DFT results

Crystal & System & Theory & Remark & Result \\
\hline
bare GaAs(110) & O atom (bonded to H and C, and to Ga of the surface) of intact adsorbed EtOH, coverage 0.74 per nm² & r2SCAN on r2SCAN+rVV10 geometries & - & Bader charge of O (ground state) -1.21 e; Bader charge of O (with the core hole, counting its charge) -0.77 e; adsorbate's gain of Bader electrons with the core hole (which overstates the charge transfer) 0.27 \\
clean C54-TiSi$_{2}$(001) & reaction [C5H7O2]* + Hf(NMe2)4 → NMe2* + [C5H7O2]Hf(NMe2)3* (Hf(NMe2)4 = tetrakis(dimethylamido)hafnium) at a full inhibitor layer of acetylacetone (enol) (bound by Hacac → C5H7O2* + H*; 2.6 per nm²), 1.57 nm² slab cell, gas phase at 10 Pa & transition-state theory on r2SCAN+rVV10 & not checked against measurements; from a constrained structure, not a true saddle; the slab has a lower form; with estimated vibrations & log10 of the prefactor of the reaction from the adsorbed state in s⁻¹ (250 °C) 8.1; log10 of the rate constant of the reaction from the adsorbed state in s⁻¹ (250 °C) -9.9 \\
the reaction Rh(chd)* → Rh(cyclo[CH2CHCHCHCHCH])* + H* on Rh(111) & chd: 1,3-cyclohexadiene & RPBE//rev-vdW-DF2 & this method puts whole depositions too far uphill & reaction energy (each species adsorbed separately) 0.30 eV \\
O_i in amorphous InGaZnO$_{4}$ & at a site where it rests at charge 0 as a peroxide ion, with O bonded to Zn at 2.05 Å, Ga at 2.07 Å, and O bonded to Ga at 1.95 Å, Zn at 2.10 Å, In at 2.28 Å & HISS & a learned potential made the glass; not checked against measurements, and a related check on crystals missed; one site in one model & transition level below conduction band (0/-2) 1.57 eV; transition level above valence band (0/-2) 1.69 eV \\
CH3CNC* → CH3C* + CN* step on the Ni-terminated (100) facet of δ-Ni2Si, indexed with b < a < c & - & harmonic transition-state theory on optB88-vdW//rev-vdW-DF2 & the same calculation in rev-vdW-DF2 missed its lab check on barriers & log10 of the forward rate constant in s⁻¹ (200 °C) 6.7; log10 of the forward rate constant in s⁻¹ (300 °C) 7.9; log10 of the forward rate constant in s⁻¹ (400 °C) 8.7; log10 of the backward rate constant in s⁻¹ (300 °C, per site at unit coverages) 3.5 \\
non-crystalline In–Ga–Zn oxide with [In]:[Ga]:[Zn] = 1:3:2 & O atom (bonded to 1 In, 1 Ga and 1 Zn; 3.25 Å from the defect) at interstitial H (charge +1; as a hydroxyl; nearest metals Ga at 2.5 Å, Zn at 2.7 Å, In at 2.8 Å, Ga at 3.4 Å and Ga at 3.4 Å) & HSE06 on r2SCAN geometries & such values missed their lab check; a learned potential made the glass & quadrupole coupling C_Q of ¹⁷O 5.53 MHz \\
amorphous MoO$_{3}$ slab with a surface OH density of 4.1 per nm², modeling the native oxide on molybdenum & reaction O-H* + MoO2Cl2 → O-MoO2Cl* + HCl at a full inhibitor layer of aniline (bound by aniline + OH* → C6H6N* + H2O; 2.7 per nm²), 1.46 nm² slab cell, gas phase at 10 Pa & transition-state theory on HSE06-D3(BJ)//r2SCAN+rVV10 & not checked against measurements; from a constrained structure, not a true saddle; one patch of a glass that a learned potential made; with estimated vibrations & Arrhenius activation energy of the reaction from the adsorbed state (400 °C) 0.87 eV; log10 of the rate constant of the reaction from the adsorbed state in s⁻¹ (400 °C) 6.7; log10 of the reverse rate constant in s⁻¹ (400 °C) 8.4; log10 of the reaction probability per collision (400 °C) -5.5 \\
oxidation of the Ge–Si bond in the SiGe cluster model Ge(SiH$_{3}$)(OH)$_{2}$-SiH$_{3}$ by H$_{2}$O$_{2}$ in aqueous solution & stepwise oxidation mechanism, 6 additional explicit waters, etchant concentration 1 mol/L & r2SCAN-D4/SMD//B3LYP-D4 & this method missed its lab check; no saddle was found, so a constrained structure stands in for it & Gibbs energy of the second transition state relative to the separated reactants (Ge-Si breaks, 25 °C) 59.0 kJ/mol \\
the product complex of the gas-phase ligand exchange Rh(C2H4)2Cp + AlH3 → RhH(C2H4)2 + AlH2Cp & singlet & ωB97X-D3(BJ) & - & entropy at 298 K and 1 bar relative to the separated reactants -141.2 J/(mol K); Rh-Al distance (additional bond between the two reactants) 2.44 Å; Rh-Al Mayer bond order (additional bond between the two reactants) 0.48; Rh-H distance (additional bond between the two reactants) 1.69 Å; Rh-H Mayer bond order (additional bond between the two reactants) 0.42; total Hirshfeld charge on the first reactant's atoms 0.03 e \\
gas-phase reaction TiCp(NMe2)3 + H2O → Ti(NMe2)3(OH) + CpH & - & PBE0-D3(BJ) & not checked against measurements & reaction enthalpy at 298 K 3.1 kJ/mol; reaction entropy at 298 K and 1 bar 60 J/(mol K) \\
4H-SiC & Se$_\text{C}$ center, most stable geometry for each charge state & HSE06 hybrid DFT & its two charges lie on unlike sites or axes; not checked against measurements & transition level above the valence band top at a hydrostatic volume change of -1.5% (+2/+1) 2.483 eV; transition level above the valence band top at a hydrostatic volume change of +1.5% (+2/+1) 2.448 eV; transition level above the valence band top at -2% biaxial strain in the (001) plane (+2/+1) 2.411 eV; transition level above the valence band top at +2% biaxial strain in the (001) plane (+2/+1) 2.310 eV; transition level above the valence band top at -1% strain under uniaxial stress along [100] in the most favourable orientation (+2/+1) 2.396 eV; transition level above the valence band top at +1% strain under uniaxial stress along [100] in the most favourable orientation (+2/+1) 2.411 eV \\
amorphous SiO$_{2}$ film surface with an areal OH density of 4.1/nm² & reaction O-H* + Ru(cymene)(chd) → O-Ru(cymene)(chd·H)* (Ru(cymene)(chd) = (1,3-cyclohexadiene)(p-cymene)ruthenium) at a full inhibitor layer of (dimethylamino)trimethylsilane (bound by SiMe3(NMe2) + H* → SiC3H9* + C2H7N; 2.8 per nm²), 1.45 nm² slab cell, gas phase at 10 Pa & transition-state theory on optB88-vdW//r2SCAN+rVV10 & not checked against measurements; a spectator ligand has slipped on or left its metal; one patch of a glass that a learned potential made; the slab has a lower form; with estimated vibrations & Arrhenius activation energy of the reaction from the adsorbed state (250 °C) 2.97 eV; log10 of the rate constant of the reaction from the adsorbed state in s⁻¹ (250 °C) -16.7; log10 of the reverse rate constant in s⁻¹ (250 °C) 4.6; log10 of the forward rate per site in s⁻¹, ignoring the reverse reaction (250 °C) -23.0 \\
amorphous Si2N2O with 1.7 NH2, 3.4 OH and 3.4 NH per nm² & reaction O-H* + Si2H6 → O-SiH2(SiH3)* + H2, 1.18 nm² cell, gas at 10 Pa & transition-state theory on ωB97M-V//r2SCAN+rVV10 & r2SCAN+rVV10 missed its lab check on sticking probabilities; its edge-sharing tetrahedra may be unusually reactive; one patch of a glass that a learned potential made; the slab has a lower form & Arrhenius activation energy of the reaction from the adsorbed state (250 °C) 1.49 eV; log10 of the rate constant of the reaction from the adsorbed state in s⁻¹ (250 °C) -2.3; log10 of the reverse rate constant in s⁻¹ (250 °C) -7.2; log10 of the reaction probability per collision (250 °C) -13.8 \\
a-Ga-Zn-O (cation ratio Ga:Zn = 1:1) & O atom (neighbours Ga at 1.83 Å (which has 2 O), Ga at 1.86 Å (4 O), Ga at 1.93 Å (5 O); 2.95 Å from the defect) at an O vacancy holding one H (charge 0; as H on metal; the missing O was bonded to 2 Ga and 1 Zn; nearest metals Ga at 1.6 Å, Ga at 1.9 Å, Zn at 2.5 Å, Zn at 3.0 Å and Zn at 3.3 Å) & HSE06 on r2SCAN geometries & a learned potential made the glass; this form is never the stable one in HSE06 & net s spin on the atom (in its PAW sphere) 0.005 electrons; net p spin on the atom (in its PAW sphere) 0.062 electrons \\
baddeleyite-type HfO$_{2}$ & C$_\text{O}$-Si$_\text{Hf}$ associate, charge +2, at a 3-fold site of O, C1 symmetry, local vibrational mode: the 2nd highest of 2 & r2SCAN meta-GGA & its lab check passed, but had no case like this; may lie within the host's longitudinal optical band & harmonic wavenumber 861 cm-1; harmonic wavenumber (¹³C in place of ¹²C at the defect's C) 844 cm-1; harmonic wavenumber (³⁰Si in place of ²⁸Si at the defect's Si) 858 cm-1; harmonic wavenumber (¹⁸O in place of ¹⁶O at an O 1.43 Å from the defect's C) 846 cm-1 \\
bixbyite In$_{2}$O$_{3}$ & Ru$_\text{In}$ center, most stable geometry for each charge state & DD-r2SCAN & the supercell may bias an open shell's anisotropy; not checked against measurements & slope of the formation energy with tensile biaxial strain in the (001) plane (charge +1, Fermi level at the valence band top, minimum over orientations) 50 meV/%; slope of the formation energy with tensile biaxial strain in the (001) plane (charge +1, Fermi level at the valence band top, maximum over orientations) 77 meV/%; slope of the formation energy with tensile strain under uniaxial stress along [110] (charge +1, Fermi level at the valence band top, minimum over orientations) 17 meV/%; slope of the formation energy with tensile strain under uniaxial stress along [110] (charge +1, Fermi level at the valence band top, maximum over orientations) 34 meV/% \\